Task: estimate the PBEsol on HSE06 geometries result for an arsenic–gallium divacancy in cubic gallium arsenide (charge +1, spin 1/2, about Cs symmetry, nucleus: As with 4 Ga at 2.45 to 2.47 Å, 4.08 Å from the atom with the most spin, mean of 2 alike) (remark: sensitive to the k-mesh; the isotropic part lacks core polarization; in a test radical the isotropic part was over 25% off the all-electron value).
Answer: isotropic hyperfine coupling to arsenic-75 12.0 MHz and ⁷⁵As anisotropic hyperfine constant b (A∥ = a + 2b) 16.1 MHz

Q: What does r2SCAN on HSE06 geometries give for a substitutional As dopant adjacent to N at an interstitial site in diamond cubic silicon in Fd-3m (charge +1, spin 1/2, about C1 symmetry, nucleus: As with 4 Si at 2.40 to 2.42 Å, part of the defect, 4.57 Å from the atom with the most spin) (remark: this charge is never the stable one; rough, as it's sensitive to the k-mesh; the isotropic part lacks core polarization; in a test radical the isotropic part was over 25% off the all-electron value)?
A: The isotropic hyperfine coupling to arsenic-75 is 1.41 MHz and the ⁷⁵As anisotropic hyperfine constant b (A∥ = a + 2b) is 2.09 MHz.

Q: What does DD-PBE0 on HSE06 geometries give for As on the Si site adjacent to an O monovacancy in quartz (silica) in P3_221 (charge 0, spin 1/2, about C1 symmetry, nucleus: As with 3 O at 1.77 to 1.78 Å, part of the defect, 2.93 Å from the atom with the most spin) (remark: the isotropic part lacks core polarization)?
A: The isotropic hyperfine coupling to arsenic-75 is 1714 MHz and the ⁷⁵As anisotropic hyperfine constant b (A∥ = a + 2b) is 49.5 MHz.